PBEsol predicts that AlIn2GaN4 in I-4 has a bulk modulus of 163 GPa.
HISS predicts that a Pd-on-Pt substitution (Pd_Pt) in PtAu3 in P-6m2 (1 of 9 replaced) (remark: doubtful) has a density of states within about 0.4 eV of the Fermi level of 0.330 states/eV per atom.
r²SCAN gives a neutral Sc self-interstitial (Sc_i) in Fr2ScInCl6 in Fm-3m (30 atoms/cell) a net spin moment of the cell of 3 μB and a largest spin moment on one atom of 1.004 μB.
HSE06 gives a Na-on-Sr substitution (Na_Sr) (next to 12 Al and 4 Sr) in ordered Sr0.75Ca0.25Al2 in P3m1 (1 of 9 replaced) (remark: doubtful: it includes the strain energy of another functional's geometry) a substitution energy of 0.83 eV.
r²SCAN gives a Sr-on-Ac substitution (Sr_Ac) in RbNa2AcI6 in R3 (1 of 4 replaced) a calculated widest gap near the Fermi level of 4.364 eV and a calculated gap between filled and empty levels of 0.000 eV.
PBEsol+DMFT predicts that the neutral In vacancy (V_In) in Ti3In in Fm-3m (32 atoms/cell) has a largest lasting moment of a d shell in the paramagnet of 1.687 μB and a largest instantaneous moment of a d shell of 2.166 μB.
PBEsol gives the (010) EuH2 surface in Pnma (7.3 Å thick film) an ionization potential of 1.98 eV.
HSE06 gives the (010) double perovskite La2NiPtO6 surface (11.3 Å thick film) a largest spin moment on one atom of 1.629 μB.